Si(110) surface with all other sites capped by H, band of the Si-H stretch of SiH bonded to three Si (2 modes per cell) at the reacting site before the step BH3(g) → BH2* + H* (at two bonded surface atoms (bare Si and bare Si)), supercell cross-section 1.3 nm² by PBEsol → harmonic wavenumber (intensity-weighted mean) 2072 cm-1
amorphous In-Ga-Zn oxide (In:Ga:Zn = 5:1:6), In atom (neighbours O at 2.13, 2.14, 2.23, 2.23, 2.25 and 2.43 Å; nearest metal Zn at 3.29 Å; 3.11 Å from the defect) at interstitial H (charge 0; as H on metal; nearest metals Ga at 1.8 Å, Zn at 2.6 Å, Zn at 2.7 Å, Ga at 2.7 Å and In at 3.1 Å) by LAK on r2SCAN geometries (remark: a learned potential made the glass; the isotropic part lacks core polarization; this form is never the stable one in HSE06) → isotropic ¹¹⁵In hyperfine coupling -53.8 MHz, principal ¹¹⁵In hyperfine value (smallest in size) -51.7 MHz, principal ¹¹⁵In hyperfine value (middle in size) -52.1 MHz, principal ¹¹⁵In hyperfine value (largest in size) -57.6 MHz
adsorbate-free W (110) facet, C atom (in CH3Ga; bonded to 3 H and Ga) of reacted GaMe3 (split into CH3Ga (on W) and 2 × CH3 (on W)), 0.88 nm⁻² coverage by RPBE ΔSCF on r2SCAN+rVV10 geometries (remark: not checked against measurements; other products may be lower) → core-level C 1s binding-energy shift (relative to C bonded to 3 H and Ga in gaseous GaMe3, after adding the adsorbate-free surface's work function) -1.17 eV
reaction Ru(EtCp)(dmpd)* → Ru(EtCp)* + dmpd* on Ru(0001) precovered with 0.6 dmpd per nm², 1.59 nm² cell, dmpd: 2,4-dimethylpentadienyl by rev-vdW-DF2 (remark: this method missed its lab check on clean surfaces' barriers; the path may rise further; only an estimate, as no saddle converged; further bonds break past the saddle) → activation barrier from the adsorbed reactant 0.92 eV
polar dissociation of an isolated SeHI molecule to SeH⁺ and I⁻ by electron impact by PBE0-D3(BJ)//ωB97X-D3(BJ) (remark: not checked against measurements) → thermochemical threshold energy at 0 K 8.60 eV
low-cristobalite SiO2 (101) facet terminated by single silanols at 4.9/nm², B atom (in BClH2N; bonded to N and Cl, and to O of the surface) of the adsorbed product of the step O-BCl2* + NH3 → O-BCl(NH2)* + HCl (earlier: BCl3 binds at O-H and loses Cl as HCl), 0.61 nm⁻² coverage by r2SCAN+rVV10 (remark: the product may have lower forms) → bond length B-N 1.40 Å, bond length B-Cl 1.79 Å, bond length B-O (to the surface) 1.34 Å, height above the adsorbate-free surface's top heavy atom 0.8 Å
a-Al2O3 with an OH site density of 7.2 sites/nm², reaction C4H12NSi* + H2O → C4H13NOSi + H* at a full inhibitor layer of bis(dimethylamino)dimethylsilane (bound by SiMe2(NMe2)2 + H* → SiC4H12N* + C2H7N; 1.8 per nm²), lateral cell area 1.11 nm², under 10 Pa of gas by transition-state theory on r2SCAN+rVV10 (remark: this method missed its lab check on layers' densities and losses; a higher saddle may lie on the way; one patch of a glass that a learned potential made; the slab has a lower form; with estimated vibrations) → log10 of the prefactor of the reaction from the adsorbed state in s⁻¹ (250 °C) 12.9, log10 of the rate constant of the reaction from the adsorbed state in s⁻¹ (250 °C) -5.6
non-crystalline InGaZnO4 formed by cooling at 270 kelvin per picosecond, In atom (bonded to 6 O; 3.31 Å from the defect) at interstitial H (charge -1; as H on metal; nearest metals Ga at 1.5 Å, Zn at 2.5 Å, In at 2.6 Å, Zn at 2.9 Å and In at 3.3 Å) by r²SCAN (remark: not checked against measurements; a learned potential made the glass; usually not the lowest form at this charge; without the cell's charged background, about 0.2 eV higher per unit of positive charge; with the core hole its sign may differ) → initial-state In 1s binding-energy shift (relative to its element's mean in the defect-free film) -0.13 eV, initial-state In 1s binding-energy shift (relative to the same atom without the defect) -0.14 eV
amorphous InGaO_x (In/Ga = 2/1), In atom (bonded to 5 O at 2.09 to 2.27 Å), sample 1, generated by quenching, no defect introduced by r²SCAN (remark: such values missed their lab check, which had only other elements; a learned potential made the glass) → quadrupole coupling C_Q of ¹¹⁵In 241 MHz, field-gradient asymmetry η 0.66
β-Si3N4 (P63/m), Vac_{N} center, N site, CN = 3 (Si), d_avg = 1.73 Å, M = 0 μB (q = +3), 1 μB (q = +2) by HSE06 (remark: one charge is never the lowest (negative U); such energies were too low in their lab check) → vertical emission energy if radiative (electron capture at charge +3) 2.64 eV, vertical photoionization energy (hole release from charge +3) 3.12 eV
gas-phase reaction In(OMe)3 → InH(OMe)2 + HCHO by PBE0-D3(BJ) (remark: not checked against measurements) → activation enthalpy at 298 K (one step) 129.9 kJ/mol, activation entropy at 298 K and 1 bar (one step) -15 J/(mol K)
a-InGaZnO (In:Ga:Zn = 1:1:4), O atom (bonded to 4 Zn; 3.27 Å from the defect) at interstitial H (charge -1; as a hydroxyl; nearest metals Zn at 2.2 Å, Zn at 2.3 Å, In at 2.5 Å, Zn at 2.7 Å and Zn at 2.9 Å) by r²SCAN (remark: such values missed their lab check; a learned potential made the glass; metals trap two of the electrons, and in HSE06 such forms are almost never as stable as charge +1; includes a lasting rearrangement of the glass) → quadrupole coupling C_Q of ¹⁷O -1.36 MHz, field-gradient asymmetry η 0.89
pair of neutral Mg and Cr atoms in vacuum, ΔE = E_pair − ΣE_atom, lowest electronic state identified by scalar-relativistic MP2 (remark: not checked against measurements) → interaction energy (1 Å apart) 64.38 eV, interaction energy (1.1 Å apart) 41.82 eV, interaction energy (1.2 Å apart) 27.66 eV, interaction energy (1.3 Å apart) 19.29 eV, interaction energy (1.4 Å apart) 13.45 eV, interaction energy (1.5 Å apart) 9.574 eV
single interstitial Al atom in a-HfO2, charge q = +1, average of all cells by r²SCAN (remark: a learned potential made the glass; charge or spin leaves the guest in some cells) → Bader charge of Al (at the transition state of migration) 2.56 e, net spin moment (at the transition state of migration) 0 μB, distance from Al to its nearest atom (at the transition state of migration) 1.71 Å, strain energy of the glass (at the transition state of migration) 9.44 eV
hydroxylated monoclinic HfO2(-111) surface with terminal and bridging OH densities of 2.3 and 2.3 nm⁻², respectively, reaction O-H* + TaCl5 → O-TaCl4* + HCl (first ligand exchange), periodic surface cell, 1.31 nm² by RPBE//r2SCAN+rVV10 (remark: not checked against measurements) → reaction energy (from the separated reactants to the separated products, at the best site found) -0.44 eV
wurtzite AlN co-doped with Be (12.5% of cation sites) and Sn (12.5% of cation sites), zero pressure, one Al36Be6Sn6N48 SQS, single-domain state by PBEsol (remark: the same calculation in r2SCAN+rVV10 missed its lab check) → piezoelectric constant d33 6.9 pm/V, piezoelectric constant d31 -2.9 pm/V, piezoelectric constant d15 -3.5 pm/V, piezoelectric constant d33,f of a clamped film (along c) 5.01 pm/V